Computed values

Calculations on KCa(OH)$_3$ in R3c, No. 161 with HSE06 yield a calculated energy gap of 5.28 eV. With r²SCAN+rVV10, we obtain for AuO in I4$_1$/a, No. 88 a calculated energy gap of 0.19 eV. With PBE, we obtain for Lu3O3(BO3) in P-1 a calculated energy gap of 4.05 eV. With HSEsol, we obtain for BaHfTe$_3$ in P6$_3$/mmc, No. 194 a calculated energy gap of 0.00 eV. Calculations on Mg$_2$InSbN$_4$ in Pmn2$_1$, No. 31 with HSE06 yield a calculated energy gap of 2.24 eV. As measured, Si3N4 (γ, spinel, Fd-3m) has a band gap of 5.05 eV (direct). With HSE06, we obtain for silicon nitride (Si$_3$N$_4$) in P$\bar{4}$3m, No. 215 a calculated energy gap of 4.10 eV. With HSE06, we obtain for Cd(NH3)I2 in Cm a calculated energy gap of 3.19 eV. Calculations on Li$_7$Ge$_2$O$_6$F$_3$ in R$\bar{3}$, No. 148 with r²SCANh yield a calculated energy gap of 6.95 eV. With HSEsol, we obtain for AgGaSi2P4 in I-42m a calculated energy gap of 1.03 eV. Calculations on PmAu5Zn in P4/nmm with r2SCAN (remark: 4f levels left out) yield a calculated energy gap of 0.00 eV. Calculations on RbAgO in I4/mmm, No. 139 with HSE06 yield a calculated energy gap of 2.85 eV. With HSE06, we obtain for Sr$_3$GeO$_5$ in P4/ncc, No. 130 a calculated energy gap of 4.59 eV. With r2SCAN, we obtain for Ra2AcBiO6 in C2/m a calculated energy gap of 2.54 eV. Calculations on Al$_3$AsO$_6$ in R$\bar{3}$, No. 148 with r²SCAN+rVV10 yield a calculated energy gap of 4.53 eV. Calculations on LiGeTaO$_5$ in Cc, No. 9 with HSE06 yield a calculated energy gap of 5.35 eV. With HSE06, we obtain for disilicon dinitride oxide (Si$_2$ON$_2$) in R3, No. 146 a calculated energy gap of 6.20 eV. Calculations on Ba2TaMoO6 in Cmcm with r2SCAN yield a calculated energy gap of 0.83 eV. Calculations on PbCoF$_8$ in Cmmm, No. 65 with r²SCAN+U yield a calculated energy gap of 1.13 eV. Measurements on Li2BaSnS4 (I-42m) find a band gap of 3.07 eV (tetragonal). With r²SCANh, we obtain for Li$_2$BaSnS$_4$ in I$\bar{4}$2m, No. 121 a calculated energy gap of 3.60 eV. With HSE06, we obtain for BaYb$_3$O$_4$ in Pm$\bar{3}$m, No. 221 a calculated energy gap of 1.23 eV. With r²SCAN+rVV10, we obtain for TiP-type HfAs a calculated energy gap of 0.00 eV. Calculations on Ba$_2$CuPdO$_4$ in C2/m, No. 12 with r2SCAN yield a calculated energy gap of 1.34 eV. With r2SCAN, we obtain for U2Rh3Si5 in Ibam a calculated energy gap of 0.00 eV. With r²SCANh, we obtain for Y(IO$_3$)$_2$Cl in P$\bar{6}$m2, No. 187 a calculated energy gap of 3.70 eV.